Simulation summary

When the reaction O-H* + Ru(tmm)(CO)3 → O-Ru(CO)3(tmm·H)* (Ru(tmm)(CO)3 = tricarbonyl(trimethylenemethane)ruthenium) at a full inhibitor layer of bis(dimethylamino)dimethylsilane (bound by SiMe2(NMe2)2 + H* → SiC4H12N* + C2H7N; 3.1 per nm²) on amorphous Ta2O5 film surface with an areal OH density of 4.7/nm² (1.27 nm² cell) is calculated with rev-vdW-DF2//r2SCAN+rVV10 (remark: not checked against measurements; from a constrained structure, not a true saddle; one patch of a glass that a learned potential made; the slab has a lower form; the true top may be higher), the transition-state energy relative to the separated reactants is 2.40 eV, the surface reaction barrier starting from the adsorbed state is 2.76 eV and the ΔETS = ETS(with inhibitor) − ETS(without inhibitor), best site on each surface is 2.06 eV.

We ran PBE0-D3(BJ)//ωB97X-D3(BJ) on an intermediate of the gas-phase ligand exchange Ir(CH2CHCH2)(CO)3 + AlH3 → IrH(CO)3 + AlH2(CH2CHCH2) (singlet, with both the old and the new bonds, off the path) (remark: not checked against measurements) and found that its H(298 K) − ΣH(free reactants, 298 K) is -104.1 kJ/mol.

We ran HSE06 on one added water molecule (whole or as two hydroxyls) in amorphous In-Zn oxide (In:Zn = 2:1) (at a site beside a void where it rests at charge 0 as two hydroxyls, with O bonded to Zn at 1.94 Å, In at 2.24 Å, and O bonded to Zn at 2.10 Å, In at 2.21 Å, In at 2.25 Å) (remark: a learned potential made the glass; not checked against measurements, and a related check on crystals missed; one site in one model; includes a lasting rearrangement of the glass) and found that its energy of the dissociated state (two OH groups) relative to the molecular state is -1.38 eV.

When the reaction HfCp(OMe)3 → Hf(C5H5)(OMe)2* + OMe* (HfCp(OMe)3 = (cyclopentadienyl)trimethoxohafnium) at a full inhibitor layer of acetic acid (bound by AcOH → C2H3O2* + ½ H2; 7.4 per nm²), less one molecule per cell, on pristine W(110) (1.48 nm² cell, gas at 10 Pa) is calculated with transition-state theory on optB88-vdW//r2SCAN+rVV10 (remark: not checked against measurements; from a constrained structure, not a true saddle; the inhibitors move aside, over an unknown barrier; with estimated vibrations), the log k (base 10, k in s⁻¹) for the surface reaction from the adsorbed state at 250 °C is -26.7.

When the gas-phase abstraction Ru(chd)(CO)3 + NH2 → Ru(cyclo[CH2CHCHCHCHCH])(CO)3 + NH3 (chd: 1,3-cyclohexadiene) is calculated with transition-state theory with Eckart tunneling on ωB97M-V//ωB97X-D3(BJ) (remark: not checked against measurements), the log10 of the per-collision reaction probability at 100 °C in the high-pressure limit is -6.0, the log10 of the per-collision reaction probability at 200 °C in the high-pressure limit is -5.6, the log10 of the per-collision reaction probability at 300 °C in the high-pressure limit is -5.3 and the log10 of the per-collision reaction probability at 400 °C in the high-pressure limit is -5.1.

We ran HSE06 on a Si dopant on a N site in InN (remark: this charge state isn't settled) and found that its nearest-neighbour distance dNN of Si (neighbour: N), charge +4 is 1.75 Å and its displacement of Si from the lattice site in charge state +4 is 3.08 Å.

We ran PBEsol on interstitial H in beta-Si3N4 (P63/m) (charge -1) (remark: its small supercell probably lowers the symmetry) and found that its H–N distance (4th nearest N atom) is 2.12 Å, its bond-stretching force constant k between H and its 4th closest N atom is 3.5 eV/Å², its H–N distance (5th nearest N atom) is 2.13 Å, its bond-stretching force constant k between H and its 5th closest N atom is 4.4 eV/Å², its distance between H and its 3rd closest Si neighbor is 2.25 Å and its H–Si stretching force constant for the 3rd nearest Si atom is -0.3 eV/Å².

When the second intermediate in the aqueous cleavage of the Si-Si bond of Si(OH)3-SiH3 (a cluster model of silicon) by OH⁻ (3 further explicit waters, etchant at 1 mol/L, associative path; at this point: with the bond broken and a new group on the center) is calculated with ωB97M-V/SMD//B3LYP-D4, the partial charge on the central Si from IAO population analysis is 1.94 e and the leaving Si atom charge (IAO) is -0.27 e.

We ran r2SCAN-D4//ωB97X-D3(BJ) on the gas-phase dissociative ionization e⁻ + Sn(O)Me2 → SnMe2⁺ + O + 2 e⁻ (remark: not checked against measurements) and found that its Eth (thermochemical, 0 K) is 11.35 eV.

When an unsupported (100) thin film of fluorite-structured CeO2 (Fm-3m) with 3 cation layers (bare) is calculated with one-shot HSE06 on r2SCAN+rVV10 orbitals and geometries (remark: not checked against measurements; the k-mesh can miss a band edge), the energy from the valence band maximum to the vacuum level (average of both surfaces) is 7.66 eV.

We ran HSE06 on r2SCAN+rVV10 geometries on B-doped zinc-blende AlN (12.5% of cations replaced) (stress-free, one quasi-random Al42B6N48 cell) (remark: not checked against measurements) and found that its ΔE vs. wurtzite (B4) is 43.0 meV per formula unit.

When the gas-phase ligand exchange Cu(Me-amd) + Al(CH3)3 → Cu(CH3) + Al(Me-amd)(CH3)2 (Me-amd: N,N'-dimethylacetamidinate) is calculated with ωB97X-D3(BJ), the Cu–C internuclear separation for the new bond in the first-listed product is 1.91 Å, the Mayer bond order of the first product's new copper–carbon bond is 1.11, the partial atomic charge (Hirshfeld) on Cu in product 1 is 0.27 e, the length of the new aluminum–nitrogen bond in the second reaction product is 1.94 Å, the Mayer bond order between the newly bonded Al and N atoms in the second product is 1.28 and the charge on the aluminum centre in the second product by Hirshfeld partitioning is 0.49 e.

When the aqueous conversion of [MoF(OH)4(H2O)]⁻ (distorted octahedral, triplet) to [MoF(OH)4]⁻ (trigonal bipyramidal, triplet) (balanced by liquid water) is calculated with ωB97M-V/SMD//B3LYP-D4 with no outer waters (remark: not checked against measurements), the standard-state Gibbs free energy change (25 °C) is -11.8 kJ/mol.

When an O atom (bonded to 2 In and 1 Ga; 3.44 Å from the defect) at interstitial H (charge -1; as H on metal; nearest metals In at 1.8 Å, Ga at 2.3 Å, Ga at 2.9 Å, In at 3.0 Å and Ga at 3.2 Å) in amorphous In-Ga oxide (In:Ga = 1:1) is calculated with LAK on r2SCAN geometries (remark: such values missed their lab check; a learned potential made the glass; usually not the lowest form at this charge), the C_Q(¹⁷O) is 6.16 MHz.

We ran transition-state theory on ωB97M-V on the gas-phase reaction CoCp(CO)2 + NH3 → Co(NH2)(CO)2 + CpH (remark: not checked against measurements; the products need a change of spin; the barrier from the reactants' complex may be much higher) and found that its base-10 logarithm of the per-molecule reaction rate in s⁻¹ at 200 °C and p(co-reactant) = 100 Pa is -18.9, its base-10 logarithm of the per-molecule reaction rate in s⁻¹ at 300 °C and p(co-reactant) = 100 Pa is -15.2 and its base-10 logarithm of the per-molecule reaction rate in s⁻¹ at 400 °C and p(co-reactant) = 100 Pa is -12.5.

We ran optB88-vdW//rev-vdW-DF2 on CH3CH2CH2CH on CsCl-structured RuSi(110), mixed Ru/Si termination (remark: the same calculation in rev-vdW-DF2 missed its lab check) and found that its formation energy relative to CH4(g) and H2(g) is 2.95 eV.

We ran r2SCAN+rVV10 on the Ruddlesden-Popper phase Sr3Ti2O7 with 2 Sn substituted for Ti in a cell of 2 formula units (lowest arrangement found, stress-free, space group P21/m, the ideal Ruddlesden-Popper cell's axes a ≤ b) (remark: this method missed its lab check) and found that its polar soft-mode frequency ωSM along a is 131 1/cm, its soft-mode frequency ωs in the b direction is 131 1/cm, its frequency of the soft mode polarized along c is 185 1/cm, its Δε_soft/ε_ion along a is 0.29, its soft-mode dielectric strength normalised to the sum over all polar phonons (E ∥ b) is 0.29 and its soft-mode fraction of the ionic dielectric tensor component ε_ion,cc is 0.22.

When F⁺ fragment ion production via e⁻ + MgF(OH) → Mg(OH) + F⁺ + 2e⁻ in the gas phase is calculated with B2GP-PLYP-D3(BJ)//ωB97X-D3(BJ) (remark: not checked against measurements), the Eth (thermochemical, 0 K) is 23.35 eV.

We ran optB88-vdW//rev-vdW-DF2 on TaHF4 adsorbed on the (110) facet of Al3Ta with Al as the terminating layer (remark: the same calculation in rev-vdW-DF2 missed its lab check) and found that its E_form (ref. Ta(s), HF(g), H2(g)) is -6.65 eV.

We ran ωB97X-D3(BJ) on gaseous IrH(CO)3 and found that its magnitude of the dipole moment is 0.53 D.

We ran harmonic transition-state theory on RPBE//rev-vdW-DF2 on the reaction Al(CH3CH(CH2)CH3)2(acac)* → Al(CH3CH(CH2)CH3)2* + acac* on Al/Co-terminated CoAl(110) (acac: acetylacetonate) (remark: the program warned about an electronic state; DFT didn't follow the whole path) and found that its log10(k_rev/s⁻¹) at 300 °C, per site at unit coverages is 5.4 and its log10 of the reaction probability per incident gas molecule at 300 °C is -24.2.

When a C atom (bonded to H and 2 C) of intact adsorbed acetylacetone (enol) on bare Si(100) slab with p(2×2) dimer buckling (coverage 0.85 per nm²) is calculated with HSE06 ΔSCF on r2SCAN+rVV10 geometries (remark: at best metastable, as a reacted form is lower), the binding energy Eb of the carbon 1s level with respect to the vacuum level of the surface without adsorbates (calibrated to one measured line) is 289.01 eV.

We ran PBE0-D3(BJ)//ωB97X-D3(BJ) on the gas-phase dissociative electron attachment e⁻ + SiMe(OMe) → SiMe + OCH3⁻ (remark: not checked against measurements) and found that its Eth (thermochemical, 0 K) is 3.10 eV.

When a parallel bilayer of H-MoTe2 with its upper layer shifted 1/6 of the cell's long diagonal from AbA AbA stacking (under a vertical pressure of 8 GPa, sites lettered from the bottom, anions in capitals, AbA BcB is at 1/3) is calculated with r2SCAN+rVV10 (remark: not checked against measurements), the H − H(AbA BcB) is 258.69 meV per unit cell, the distance from the top atomic plane of the lower layer to the bottom atomic plane of the upper layer is 3.283 Å and the electrostatic potential jump from the vacuum below to the vacuum above is -32.0 mV.

We ran rev-vdW-DF2//r2SCAN+rVV10 on the reaction 1/2 F2(g) → F(surface) on initially bare CoSi2(111), ending in a Si-Co-Si trilayer, after adsorbing 0.9 F per nm² (1.10 nm² cell) (remark: not checked against measurements) and found that its mean energy of reaction for building up this coverage from zero is -3.76 eV.

We ran PBEsol on Ti randomly substituted for Ta in TaC (Fm-3m) (12.0 per 100 lattice sites, or 24% of the Ta sites) and found that its N(EF) is 0.28 states/(eV atom).

When a lattice Ge atom given an initial recoil energy in ordered Si0.5Ge0.5 (F-43m) (bonded to 4 Si, 144-atom cell at 0 K, kicked along [1 0.08 0.09], 55° from pointing at a bonded neighbour, on a line that passes 1.4 Å from the Si atom 4.4 Å ahead, one trajectory after a recoil of 20.6 eV) is calculated with PBEsol on r2SCAN geometries (remark: not checked against measurements), the trajectory's peak potential energy above that of the defect-free crystal is 14.45 eV.

When the dissociative attachment of a free electron to InF(NH2)2 (gas phase, products In(NH2)2⁻ and F) is calculated with r2SCAN-D4//ωB97X-D3(BJ) (remark: not checked against measurements), the Eth (thermochemical, 0 K) is 3.08 eV.

When a Ga atom (bonded to 5 O; 3.99 Å from the defect) at an O vacancy holding one H (charge +1; as H on metal; the missing O was bonded to 3 Ga; nearest metals Ga at 1.8 Å, Ga at 2.0 Å, Ga at 2.0 Å, Zn at 3.2 Å and Ga at 3.4 Å) in a-Ga-Zn-O (cation ratio Ga:Zn = 5:1) is calculated with r2SCAN (remark: not checked against measurements; a learned potential made the glass; includes a lasting rearrangement of the glass; without the cell's charged background, about 0.2 eV higher per unit of positive charge; with the core hole its sign may differ), the initial-state contribution to the Ga 1s binding energy shift from the average over Ga atoms in the defect-free film is -0.25 eV and the initial-state ΔBE(Ga 1s) vs. the same atom without the defect is -0.10 eV.

When interstitial Pt in A-type La2O3 is calculated with DD-RSH-CAM (remark: a further charge may be stable; a lower state may be missing; this method missed its lab check), the most positive stable charge is 4 e and the minimum stable charge q_min is 0.00 e.

When an adsorbate layer of SiCl on TaSi2(10-12) with Si termination (1.53 nm² cell) is calculated with RPBE//rev-vdW-DF2 (remark: not checked against measurements), the integral formation energy per adsorbate at 0.7 nm⁻² coverage, vs. SiH4(g), HCl(g) and H2(g) is -1.06 eV, the integral formation energy per adsorbate at 2.6 nm⁻² coverage, vs. SiH4(g), HCl(g) and H2(g) is -1.10 eV, the integral formation energy per adsorbate at 3.9 nm⁻² coverage, vs. SiH4(g), HCl(g) and H2(g) is -1.09 eV, the integral formation energy per adsorbate at 7.9 nm⁻² coverage, vs. SiH4(g), HCl(g) and H2(g) is -0.71 eV, the integral formation energy per adsorbate at 8.5 nm⁻² coverage, vs. SiH4(g), HCl(g) and H2(g) is -0.60 eV and the integral formation energy per adsorbate at 11.8 nm⁻² coverage, vs. SiH4(g), HCl(g) and H2(g) is -0.11 eV.

We ran harmonic transition-state theory on r2SCAN+rVV10//rev-vdW-DF2 on decomposition of adsorbed RuCl2(CO)2 to adsorbed RuCl2(CO) and adsorbed CO on the Ru(0001) surface (remark: the same calculation in rev-vdW-DF2 missed its lab check on barriers) and found that its log10(k1/s⁻¹), forward step, T = 200 °C is 7.9, its log10(k1/s⁻¹), forward step, T = 300 °C is 8.9, its log10(k1/s⁻¹), forward step, T = 400 °C is 9.6 and its log10(k_rev/s⁻¹) at 300 °C, per site at unit coverages is 11.0.